Within RPBE on r2SCAN geometries, substitutional Cu on the Hf site in amorphous Hf41Si11N48 (arithmetic mean over sites) (remark: not checked against measurements; a learned potential made the glass; sites were chosen for an easy hop of the host's atom) is found to have a vacancy exchange barrier with a neighboring Hf vacancy of 0.37 eV.
Within HSE06 hybrid DFT, hydrogen in an interstitial position next to hafnium-site strontium (H_i–Sr_Hf) in monoclinic hafnia (net magnetization 0 μB (q = +1), 1 μB (q = 0)) (remark: one charge is never the lowest (negative U); such energies were too low in their lab check) is found to have a vertical emission energy for radiative electron capture at charge state +1 of 0.44 eV.
atomic fluorine overlayer on the molybdenum (321) surface (1.11 nm² surface supercell) was studied in rev-vdW-DF2, where its φ (coverage 7.2 nm⁻²) equals 5.60 eV, its mean net charge per adsorbate from Bader analysis, coverage 7.2 per nm² equals -0.67 e, its φ (coverage 10.8 nm⁻²) equals 5.55 eV, its mean net charge per adsorbate from Bader analysis, coverage 10.8 per nm² equals -0.68 e, its φ (coverage 16.2 nm⁻²) equals 6.34 eV and its mean net charge per adsorbate from Bader analysis, coverage 16.2 per nm² equals -0.64 e.
Within RPBE//r2SCAN+rVV10, the reaction Mg(NMe2)* + Cl* + HNMe2(g) → Mg(NMe2)2* + HCl(g) at a top Mg atom (originally bonded to 5 Cl) on MgCl2 surface with (10-14) orientation (surface unit cell of 1.56 nm²) (remark: not checked against measurements) is found to have a reaction energy of the ligand's uptake of 1.60 eV.
Within rev-vdW-DF2, a vacancy of In beside a vacancy of Se in free-standing monolayer InSe (remark: such values missed their lab check) is found to have an acceptor ionization energy (1−/0) of 0.86 eV, an Ec − ε(1−/0) of 0.60 eV and a defect level ε(0/-1) with respect to the vacuum level of -5.30 eV.
Within transition-state theory on HSE06-D3(BJ)//r2SCAN+rVV10, MoOCl4 adsorbed on (0001)-oriented 4H-SiC whose topmost Si atoms each carry one OH (in-plane cell area 0.98 nm², pressure of the gas 10 Pa) (remark: not checked against measurements; an electron probably moves on adsorption; its electronic state is in doubt; on the hexagonally stacked one of this polytype's two terraces) is found to have a log10 of the fractional coverage of physisorbed or chemisorbed intact molecules in equilibrium with the gas at 250 °C, not counting reactions of -7.5.
Within r2SCAN with HSE06 band edges, magnesium-site germanium (Ge_Mg) in rutile magnesium fluoride is found to have a highest stable charge state of 2 e and a lowest stable net charge of -1 e.
the elementary step SiN(CH3)2* → N(CH3)2* + Si* on the Si-terminated (10-12) surface of TaSi2 was studied in harmonic transition-state theory on rev-vdW-DF2 (remark: this method missed its lab check on barriers), where its log10 of the forward rate constant in s⁻¹ at 200 °C equals 4.5, its log10 of the forward rate constant in s⁻¹ at 300 °C equals 5.9, its log10 of the forward rate constant in s⁻¹ at 400 °C equals 6.9 and its log10(k_rev/s⁻¹) at 300 °C, per site at unit coverages equals 5.8.
V_Nb-mediated Cu_Nb diffusion in niobium (path: the lowest for long-range travel) was studied in r2SCAN meta-GGA (remark: an unconfirmed saddle; the same calculation in PBEsol missed its lab check), where its migration volume (positive if pressure raises the barrier) equals 2.1 Å3, its dE_m/dε for in-plane biaxial strain, (110) plane (ε > 0 in tension, min. over orientations) equals -75 meV/%, its rate of change of the diffusion barrier with equibiaxial tensile strain in the (110) plane, highest value over orientations equals 54 meV/% and its strain coefficient of the migration energy under uniaxial tension along [100] equals -7 meV/%.
CCHOH* → CCHO* + H* on Ir(111) was studied in optB88-vdW//rev-vdW-DF2 (remark: the same calculation in rev-vdW-DF2 missed its lab check), where its energy barrier for the surface reaction from the adsorbed initial state equals 0.55 eV.
Within PBE0-D3(BJ)//ωB97X-D3(BJ), the gas-phase ion-pair formation e⁻ + PtS → Pt⁺ + S⁻ + e⁻ (remark: not checked against measurements; includes a large, rough spin-orbit shift) is found to have an Eth (thermochemical, 0 K) of 10.94 eV.
Within r2SCAN (VASP), substitutional In on the Si site at the (111) extrinsic stacking fault in silicon (Fd-3m, #227) (charge 0, carrier retained (heavily doped case), bulk site taken as zero) (remark: not checked against measurements) is found to have a site energy at 1.2 Å from the fault center (cubic stacking) of -0.092 eV, an E_site at d = 2.0 Å from the fault center (hexagonal layer) of -0.126 eV, an E_site at d = 4.3 Å from the fault center (hexagonal layer) of -0.119 eV, a site energy at 5.1 Å from the fault center (cubic stacking) of -0.086 eV and a site energy at 13.8 Å from the fault center (cubic stacking) of -0.001 eV.